DFT results

DFT-r2SCAN gives a Ga atom (bonded to 4 O at 1.80 to 1.91 Å) (the higher in coupling of 2 such) in InGaZnO4 (amorphous, quench rate = 270 K/ps) (no defects, quench #1) (remark: such values missed their lab check; a learned potential made the glass) a quadrupole coupling C_Q of ⁷¹Ga of 23.4 MHz and a field-gradient asymmetry η of 0.45.
DFT-r2SCAN gives a Ga atom (neighbours O at 1.87, 1.87, 1.94 and 1.95 Å; H at 1.68 Å; nearest metal Ga at 2.83 Å; 1.68 Å from the defect) at an O vacancy holding two H (charge 0; as two H on metals; the missing O was bonded to 2 Ga and 2 Zn; nearest metals Zn at 1.8 Å, Ga at 2.0 Å, Ga at 2.1 Å, Zn at 2.3 Å and Ga at 3.3 Å) in amorphous oxide of Ga and Zn in the atomic ratio 5:1 (remark: such values missed their lab check; a learned potential made the glass) a quadrupole coupling C_Q of ⁷¹Ga of 14.3 MHz and a field-gradient asymmetry η of 0.45.
DFT-r2SCAN gives a Ga atom (bonded to 5 O; 3.89 Å from the defect) at an O vacancy holding one H (charge +1; as H on metal; the missing O was bonded to 3 Ga; nearest metals Ga at 1.8 Å, Ga at 1.8 Å, Ga at 2.6 Å, Ga at 3.1 Å and Ga at 3.4 Å) in amorphous Ga2O3 (remark: such values missed their lab check; a learned potential made the glass) a quadrupole coupling C_Q of ⁷¹Ga of 10.6 MHz and a field-gradient asymmetry η of 0.49.